In2Al3As3Sb2 (Imm2) by PET-OMat-S (machine-learned potential) → lowest zone-centre optic mode frequency (negative when imaginary) 36.57 cm⁻¹
C52H46O4 (P-1), under 4 GPa pressure by PET-MAD-S 1.6+D3(BJ) (machine-learned potential) → lowest zone-centre optic mode frequency (negative when imaginary) 40.71 cm⁻¹
CeRuCr (Imma) by PET-OMat-S (machine-learned potential) (remark: not the ground state) → lowest zone-centre optic mode frequency (negative when imaginary) -91.64 cm⁻¹
SrLaRu2Ge2 (P4mm) by HSE06 → lowest zone-centre optic mode frequency (negative when imaginary) 97.50 cm⁻¹
Ti3WRu3Co (P4mm) by MACE-MPA-0 (machine-learned potential) → lowest zone-centre optic mode frequency (negative when imaginary) 67.54 cm⁻¹
Pt5Ni7 (Pmmm) by MEAM (force field) → lowest zone-centre optic mode frequency (negative when imaginary) 77.84 cm⁻¹
SrMnCdP (P4/nmm) by PBEsol → lowest zone-centre optic mode frequency (negative when imaginary) -32.06 cm⁻¹
CdSnO3 (R32) by SevenNet-l3i5 (machine-learned potential) → lowest zone-centre optic mode frequency (negative when imaginary) 69.46 cm⁻¹
Ga4AlInN6 (Cmmm), under uniaxial strain of +1.6% in the [001] direction, other dimensions fixed by GFN1-xTB (tight binding) → lowest zone-centre optic mode frequency (negative when imaginary) -103.5 cm⁻¹
CuCoCl3I (P1) by PET-OMat-S (machine-learned potential) → lowest zone-centre optic mode frequency (negative when imaginary) 38.90 cm⁻¹
Mo2VReS8 (Imm2) by PET-OMat-S+D3(BJ) (machine-learned potential) → lowest zone-centre optic mode frequency (negative when imaginary) 29.65 cm⁻¹
YbRuSe3 (Pnma) by SevenNet-0 (machine-learned potential) (remark: doubtful: it relaxed to a cell whose proportions differ from the given one's by over 8%) → lowest zone-centre optic mode frequency (negative when imaginary) 41.21 cm⁻¹
GdCoGe3 (I4mm) by SevenNet-l3i5 (machine-learned potential) → lowest zone-centre optic mode frequency (negative when imaginary) 73.47 cm⁻¹
Ti2FeN (P63/mmc) by PET-OMat-S (machine-learned potential) → lowest zone-centre optic mode frequency (negative when imaginary) 50.33 cm⁻¹
V7Co (Im-3m) by PET-OMat-S (machine-learned potential) → lowest zone-centre optic mode frequency (negative when imaginary) 122.4 cm⁻¹
PtAu4Cu3 (Pmmm) by PET-OMat-S (machine-learned potential) → lowest zone-centre optic mode frequency (negative when imaginary) 52.01 cm⁻¹